Calculated properties

We ran r²SCAN on r²SCAN+rVV10 geometries on a C atom (in C12H21O5Ti; bonded to 3 C and Ti; C-C 1.38 to 1.52 Å, C-Ti 2.65 Å; one of 2 alike) of the adsorbed product of the step O-Ti(C5Me5)(OMe)2* + O3 → O-Ti(OMe)2(C5Me5O3)* (earlier: Ti(C5Me5)(OMe)3 binds at O-H and loses OMe as MeOH) on α-cristobalite SiO<sub>2</sub>(101) slab with single (Q3) silanols at a coverage of 4.9 nm⁻² (adsorbed at a surface density of 0.61 × 10¹⁴ per cm²) (remark: the product may have lower forms) and found that its Bader charge of C (ground state) is -0.12 e, its Bader charge of C (with the core hole, counting its charge) is -1.21 e, its adsorbate's gain of Bader electrons with the core hole (which overstates the charge transfer) is 0.12 and its range of the initial-state C 1s shifts over the like atoms (highest less lowest) is 0.34 eV.

We ran r²SCAN on r²SCAN+rVV10 geometries on a C atom (in C9H21O3Ti; bonded to H, O and 2 C; one of 3 alike) of the adsorbed product of the step Ti(OiPr)4 → Ti(OiPr)3* + OiPr* on bare monoclinic HfO2(-111) (coverage 0.76 per nm²) (remark: the product may have lower forms) and found that its Bader charge of C (ground state) is 0.49 e, its Bader charge of C (with the core hole, counting its charge) is -0.58 e, its adsorbate's gain of Bader electrons with the core hole (which overstates the charge transfer) is 0.17 and its range of the initial-state C 1s shifts over the like atoms (highest less lowest) is 0.14 eV.

We ran r²SCAN on r²SCAN+rVV10 geometries on a C atom (bonded to 3 H and Ga) of intact adsorbed GaMe3 on adsorbate-free cubic-phase TaN(100) with structural distortion (adsorbed at a surface density of 0.65 × 10¹⁴ per cm²) (remark: the thin slab distorts; the surface is metastable, as it has a lower form) and found that its Bader charge of C (ground state) is -0.38 e, its Bader charge of C (with the core hole, counting its charge) is -1.23 e and its adsorbate's gain of Bader electrons with the core hole (which overstates the charge transfer) is 0.40.